DFT results

AlTi2(10-10) surface [P6_3/mmc, No. 194], 15.6 Å film by GGA-PBEsol → density of states within about 0.2 eV of the Fermi level 1.452 states/eV per atom